Pnma LaYO3(100) on I41/amd BaCu2O2(001), fit 2 / r2SCAN+rVV10 / work of separation: 1.15 J/m² / shortest distance across: 1.86 Å / interface dipole: 0.768 eV
MoP(101̄0)/BaSiO₃(001) interface / r2SCAN+rVV10 (remark: this method failed a lab check: work of separation) / work of separation: 0.530 J/m²
InBr(010)/BaSnO₃(100) interface / r2SCAN+rVV10 / work of separation: 0.818 J/m² / shortest distance across: 2.15 Å / interface dipole: -0.183 eV
Ba₂ZrO₄(110)/CaCd₂Sb₂(011̄1) interface, fit 2 / r2SCAN+rVV10 / work of separation: 0.723 J/m² / shortest distance across: 2.13 Å / interface dipole: -1.37 eV
BaBr₂(001)/WSe₂(0001) interface / r2SCAN+rVV10 / work of separation: 0.272 J/m² / shortest distance across: 3.44 Å / interface dipole: 0.247 eV
La₂O₂Te(101)/MgCl₂(0001) interface / r2SCAN+rVV10 / work of separation: 0.256 J/m² / shortest distance across: 3.27 Å / interface dipole: 0.0606 eV
BaCu₂O₂(100)/Al₄C₃(0001) interface / r2SCAN+rVV10 / work of separation: 1.19 J/m² / shortest distance across: 1.87 Å / interface dipole: -0.834 eV
Cmc21 K2S3(010) on Fm-3m SrO(100) / r2SCAN+rVV10 / work of separation: 0.448 J/m² / shortest distance across: 2.69 Å / interface dipole: -0.414 eV